Computed values

At the HSE level, B on Si's site next to interstitial Cu in α-quartz SiO2 (space group P3221) (net spin 1 μB at charge +1 and 0 μB at charge 0) (remark: such energies were too low in their lab check) shows a vertical PL energy, conduction band electron captured by the defect at q = +1 of 3.79 eV, an optical ionization energy (vertical) for electron detrapping from charge 0 of 6.31 eV, a vertical optical emission energy, defect to valence band, charge 0 before capture of 1.51 eV and a vertical photoionization energy for hole emission from charge state +1 of 4.03 eV.
According to detailed balance with unit sticking on optB88-vdW//rev-vdW-DF2, Al(CH3CH(CH2)CH3)I2 adsorbed on Al/Cu-terminated θ-CuAl2(101) (remark: the same calculation in rev-vdW-DF2 missed its lab check on binding energies; some starts fell apart, so it may be short-lived) has a log10(kd/s⁻¹) for desorption at 200 °C of -2.6, a log10(kd/s⁻¹) for desorption at 300 °C of 0.9 and a log10(kd/s⁻¹) for desorption at 400 °C of 3.4.
At the DD-RSH-CAM level, Re on In's site in InAlP2 (space group P-4m2) (remark: spin-orbit coupling matters here, and is left out; less sure for a partly filled d or f shell) shows a (+/0) defect level above the top of the valence band of 0.85 eV, a (+/0) defect level below the bottom of the conduction band of 1.53 eV, a (0/−) defect level above the top of the valence band of 1.98 eV and a (0/−) defect level below the bottom of the conduction band of 0.39 eV.
According to r²SCAN+rVV10, the band of the B-Cl stretch of Cl bonded to B and two Mo (mixed with the Mo-B stretch of B bonded to two Cl and three Mo; B-Cl stretch of Cl bonded to B and Mo; one mode per cell) at the reacting site after the step BCl3 → BCl2* + Cl* on clean (110) surface of molybdenum (simulation cell of 1.1 nm²) (remark: the product may have lower forms) has a mean bond length ⟨r⟩ of the stretching bonds of 1.923 angstrom, an axial component of the bond's Cartesian interatomic force constant of 4.6 eV/Å² and a relative contribution of the named vibration to the band of 40 %.
At the DD-PBE0 on HSE06 geometries level, Be replacing Ga in monoclinic Ga2O3 (charge 0, spin 1/2, on the Ga site with 4 O at a mean 1.84 Å, about Cs symmetry, nucleus: O with 1 Be at 1.60 Å and 2 Ga at 1.83 to 1.94 Å, 2.69 Å from the atom with the most spin, mean of 2 alike) shows a ¹⁷O A_iso of -2.98 MHz, an anisotropic part b of the ¹⁷O hyperfine interaction (A∥ = a_iso + 2b) of -3.76 MHz, an e²qQ/h for ¹⁷O of 5.61 MHz and a N↑ − N↓ in the atom's Voronoi cell of 0.019 electrons.
At the DD-PBE0 level, a single H₂O (molecular or dissociated into 2 OH) in a-InZnO (In:Zn = 1:3) (Fermi level at the conduction band minimum, against water vapour) (remark: a learned potential made the glass; not checked against measurements, and a related check on crystals missed; without dispersion) shows a standard deviation over near-void sites of the q = 0 formation energy, incorporated as two hydroxyl groups of 0.31 eV.
According to DD-RSH-CAM, W replacing Si in Si2CN4 (space group Aea2, orthorhombic) (remark: spin-orbit coupling matters here, and is left out; less sure for a partly filled d or f shell) has a (2+/+) defect level above the top of the valence band of 2.01 eV, a (2+/+) defect level below the bottom of the conduction band of 5.45 eV, a (+/0) defect level above the top of the valence band of 3.31 eV and a (+/0) defect level below the bottom of the conduction band of 4.14 eV.
At the r²SCAN molecular dynamics level, the recoil ejection of Br from the surface of Br-modified a-HfO2 (O → 2 Br, 0.8 per nm²), initially bare (outward normal impulse on the bromine atom, bound to the surface via 2 hafnium neighbors and recessed 0.40 Å from the highest atom, recoil energy 6.696 eV, one trajectory in a 1.19 nm² cell at 0 K) (remark: the fragment may still share charge with the slab where its flight was stopped; a learned potential made the glass) shows a restoring force on Br at 116.64 fs of 0.64 eV/Å and a restoring force on Br at 140.64 fs of 0.40 eV/Å.
At the HSE06 ΔSCF on r²SCAN geometries level, an In atom (with a share of the trapped electrons; neighbours O at 2.10, 2.13, 2.30 and 2.34 Å; nearest metal In at 3.08 Å; 1.76 Å from the defect) at an O vacancy (charge 0; the missing O was bonded to 4 In; nearest metals In at 1.8 Å, In at 2.0 Å, In at 2.4 Å, In at 2.7 Å and In at 3.6 Å) in amorphous InGaZnO_x (In/Ga/Zn molar ratio 4/1/1) (remark: not checked against measurements; a learned potential made the glass; it may ionize in a larger cell) shows an EB(In 3d) − ⟨EB(In 3d, defect-free film)⟩ of -0.67 eV.
At the ωB97X-D3(BJ) level, gaseous GaCp3⁺ (doublet, rearranged, cation of: tris(cyclopentadienyl)gallium) shows a stockholder (Hirshfeld) charge on Ga of 0.50 e and a Hirshfeld spin density on Ga of 0.00.
According to PBEsol (partly with r²SCAN force constants) + T-matrix and Boltzmann transport, W replacing Al in zinc-blende AlSb (charge state +1, 2 unpaired electrons, free-carrier scattering neglected, defect concentration 1 × 10²⁰ cm⁻³, T = 300 K, RTA) (remark: the same calculation in r2SCAN missed its lab check on dopants that give free carriers; the defect's scattering is probably a little low; leaves out scattering by the defect's spin or reorientation) has a vibrational frequency below which modes carry 50% of the phonon heat flux of 0.98 THz and a cutoff phonon mean free path for 50% accumulation of κ_lat of 250 nm.
According to HSE06 ΔSCF, a Hf atom (bonded to 6 O at 1.94 to 2.23 Å; 4.2 Å from the defect's centre; 1.1 Å into the amorphous HfO2 from the interface) at interstitial O (charge -2; 1.4 Å into the amorphous SiO2 from the interface) in a stack of amorphous HfO2 on amorphous SiO2 (remark: atoms' shifts narrowly missed their lab check; one small model of the interface; includes a wider rearrangement of the stack; a lower structure may be missing; the frozen core made Hf's shifts 21% too large in test molecules) has a Hf 4f core-level shift (CLS) referenced to the same atom in the defect-free cell of -0.82 eV.
At the optB88-vdW//rev-vdW-DF2 level, the reaction WH2Cp2* → WHCp2* + H* on W(110) (remark: the same calculation in rev-vdW-DF2 missed its lab check; an adsorbate's ring lies on the surface, and has nearly left its metal; it probably has a faster way to split) shows a barrier height from the adsorbed reactant to the transition state of 0.30 eV.
According to HSE, Ga replacing Mg in MgZn3Se4 (space group P-43m, cubic) (ordered phase of the alloy) (remark: a further charge may be stable; this method missed its lab check) has a highest stable defect charge state of 1 e and a lowest charge state that is stable of 0.00 e.
According to TASK on r²SCAN geometries, bulk AlP (F-43m) in which Mg substitutes for 6.25% of the Al (N_Mg = 1.5×10²¹ cm⁻³) (periodic dopants in charge state q = 0, undoped lattice parameters from r2SCAN, w/o SOC) (remark: not checked against measurements) has an energy of the VBM above the Fermi level for the undoped host at the same hole concentration, assuming rigid bands of 0.213 eV and a rigid-band density of states at the Fermi level of the undoped host at the same hole concentration of 1.1e+22 per eV per cm³.
At the r²SCAN molecular dynamics level, the recoil ejection of Al from the surface of clean AlN(10-10) (Al atom held by 3 Al-N bonds to the surface, 0.21 Å below the outermost atom, recoil direction 50° from the outward normal with random open azimuth, 0.93 nm² cell, 0 K) (remark: not checked against measurements; it probably has to squeeze past another atom; a weaker kick sends it skimming sideways, and might free it in the end) shows a threshold recoil energy Eth of 22.2 eV and a ratio of the threshold recoil energy Tth to the fixed-atom removal energy E_rem of 1.89.
At the LAK on r²SCAN geometries level, a Ga atom (bonded to 5 O; to 4 O without the defect; 2.53 Å from the defect) at interstitial H (charge -1; as a hydroxyl; nearest metals Ga at 2.5 Å, Zn at 2.6 Å, Ga at 2.7 Å, Zn at 2.8 Å and Ga at 3.0 Å) in amorphous Ga-Zn oxide (Ga:Zn = 5:1) (remark: such values missed their lab check; a learned potential made the glass; metals trap two of the electrons) shows a ⁷¹Ga quadrupolar coupling constant C_Q of 11.7 MHz.
At the RPBE//rev-vdW-DF2 level, the reaction Co(CH2CHCH2)(CO)3(g) + 1/2 H2(g) → Co(s) + CH3CHCH2(g) + 3 CO(g) (remark: this method missed its lab check, putting depositions too far uphill) shows a reaction energy without zero-point or thermal corrections of 1.57 eV, a reaction free energy ΔG(T = 200 °C, pi = 1 bar for each gas) of -0.34 eV, a reaction free energy ΔG(T = 300 °C, pi = 1 bar for each gas) of -0.72 eV and a reaction free energy ΔG(T = 400 °C, pi = 1 bar for each gas) of -1.09 eV.
At the TASK level, a Si vacancy near the pseudomorphic Si/Si0.75Ge0.25(001) interface (2.0 Å into Si from interface 1, 4-fold Si-coordinated site) (remark: one site in one model; one charge is only metastable; a nearby site is lower; a lower state of another sort isn't counted; the same calculation in HSE06 missed its lab check) shows a (+2/+1) charge transition level above the VBM of Si0.75Ge0.25 of -0.33 eV and a (+1/0) charge transition level above the VBM of Si0.75Ge0.25 of -0.25 eV.
According to r²SCAN on a learned potential's geometries, one hydrogen atom introduced into the amorphous Ta50C25N25 structure (mean across supercells) (remark: the chain of hops may not join up in DFT; a learned potential made the glass) has a ⟨l⟩ along the easiest endless path of 1.9 angstrom.
According to rev-vdW-DF2, an ordered monolayer of the carboxylic acid C7H6O2 (R-COOH → RCOO* + ½ H2, R = phenyl) on (111) face of bare palladium (Γ = 5.09 molecules nm⁻², 2/cell) (remark: this kind of calculation missed its lab check; r2SCAN+rVV10's magnetism here may be an artefact; such changes were mostly too negative; without spin, though the layer may be magnetic) has a ΔWF upon coating of -1.64 eV.
According to r²SCAN + one-dimensional multiphonon theory with HSE06 coupling, Tc replacing In in bixbyite In2O3 (In site with 6 O ligands, mean bond length 2.19 Å, net spin moment 2 μB when the charge is +2 and 3 μB when it is +1, metastable geometry at charge +1) (remark: the host also self-traps holes; the repulsion is overstated; such values missed their lab check badly, and real capture can be far faster) has a σp (direct multiphonon, 300 K, q = +1) of 6.5e-21 cm².
According to r²SCAN on HSE06 geometries, interstitial vanadium (V, which isn't a vacancy) in zinc-blende SiGe (space group F-43m) (an ordered alloy, charge +2, spin 3/2, about Td symmetry, nucleus: Si with 4 Ge at 2.40 Å, 6.07 Å from the atom with the most spin, mean of 12 alike) (remark: the isotropic part lacks core polarization) has a ²⁹Si isotropic hf coupling (Axx + Ayy + Azz)/3 of -1.29 MHz and a ²⁹Si dipolar hyperfine coupling T (A∥ = a_iso + 2T) of -0.22 MHz.
According to rev-vdW-DF2, Co(acac)2 adsorbed on Co/Si-terminated CoSi(100) precovered with 6.4 Cl per nm² (1.56 nm² cell, acac: acetylacetonate) has a maximum C-C bond length within the adsorbate of 1.50 angstrom, a maximum Co–O bond distance in the adsorbate of 1.86 angstrom and an internal C-O bond length of the adsorbate of 1.29 angstrom.
At the PBEsol (partly with r²SCAN force constants) + T-matrix level, Se replacing O in ZnInGaO4 (space group R3m, rhombohedral) (ordered crystal model, uncharged defect, O site in a 1 Ga/3 Zn coordination shell) (remark: not checked against measurements; the real, disordered material conducts heat much less well) shows a first (lowest) phonon-scattering resonance frequency, from phase shifts, whether sharp or broad of 2.1 THz.
At the ωB97M-V without VV10//ωB97X-D3(BJ) level, gaseous Pt(NH2)(acac) (name: (acetylacetonato)(amido)platinum) (remark: not checked against measurements) shows a static electronic polarizability (αxx + αyy + αzz)/3 of 18.4 Å^3.
According to r²SCAN+rVV10, a free-standing (111) film of 10 cation layers cut from polar orthorhombic (Pca21) Hf0.5Zr0.5O2 (polar axis c, Hf and Zr in alternate planes, with 1 × (F⁻ added on the positive face and O replaced by F on the negative face) per 45 Å² cell) (remark: not checked against measurements) has a mean M–(μ_4-O) bond distance on the face with positive bound charge of 2.18 angstrom and a mean Bader charge qB of μ_4-O at the surface on the positive side of the polarization of -1.35 e.
At the r²SCAN ΔSCF on r²SCAN+rVV10 geometries level, a surface Si atom (bonded to 3 N, and to Cl of the adsorbate; 0.4 Å above the adsorbate-free surface's top heavy atom) beside reacted BCl3 (split into BCl2 (on N) and Cl (on Si)) on pristine β-Si3N4(10-10) (adsorbate coverage of 0.76 per nm²) (remark: its lab check passed, but had no case like this; other products may be lower) shows a Si 2p3/2 core-level binding energy (CLBE, from the surface's pre-adsorption vacuum level, aligned to one measured peak) of 107.99 eV, a ΔEB(Si 2p3/2) relative to the substrate line of 0.60 eV, an initial-state contribution to the Si 2p3/2 core-level shift relative to the substrate peak of 0.48 eV and a final-state (screening) contribution to the Si 2p3/2 binding energy shift from the substrate line of 0.12 eV.
At the r²SCAN ΔSCF on r²SCAN+rVV10 geometries level, a surface Zr atom (bonded to 6 O, and to O of the adsorbate; 1.4 Å below the adsorbate-free surface's top heavy atom; one of 2 alike) beside intact adsorbed O3 on bare monoclinic-phase ZrO2 (-111) substrate (adsorbate coverage of 0.75 per nm²) (remark: its lab check passed, but had no case like this; less sure for a transition metal in a compound) shows a ΔEB(Zr 3d5/2) relative to the substrate line of -0.03 eV, an initial-state contribution to the Zr 3d5/2 core-level shift relative to the substrate peak of -0.09 eV and a final-state (screening) contribution to the Zr 3d5/2 binding energy shift from the substrate line of 0.06 eV.
At the DD-PBE0 on HSE06 geometries level, a pair made of F replacing O and F replacing O in cubic Y2O3 (charge -1, spin 1/2, about C1 symmetry, nucleus: F with 4 Y at 2.34 to 2.49 Å and 1 F at 2.49 Å, part of the defect, 2.34 Å from the atom with the most spin) shows a Fermi contact hyperfine constant for ¹⁹F of 5.92 MHz, a ¹⁹F dipolar hyperfine coupling T (A∥ = A_iso + 2T) of 1.59 MHz and a N↑ − N↓ in the atom's Voronoi cell of 0.002 electrons.
At the DD-r²SCAN level, a pair made of Al replacing Si and Al replacing Si in 4H-SiC (Si(k) and Si(k) sites, total magnetization 2 μ_B (q = 0) and 1 μ_B (q = -1), metastable structure at q = -1) (remark: the spin is unsure; from an extrapolated curve; such barriers missed their lab check, and real ones can be far lower) shows a classical hole-capture energy barrier from the crossing of the configuration-coordinate curves, initial charge -1 of 0.04 eV.
At the r²SCAN level, a Zn atom (bonded to 3 O and 1 H; to 4 O without the defect; 1.87 Å from the defect) at an O vacancy holding one H (charge +1; as H on metal; the missing O was bonded to 2 Ga and 1 Zn; nearest metals Ga at 1.7 Å, Zn at 2.1 Å, Ga at 2.4 Å, Zn at 3.5 Å and Zn at 3.6 Å) in amorphous InGaZnO_x (In/Ga/Zn molar ratio 1/1/2) (remark: such values missed their lab check; a learned potential made the glass) shows a ⁶⁷Zn quadrupolar coupling constant C_Q of 22.1 MHz and a quadrupole asymmetry parameter η of 0.29.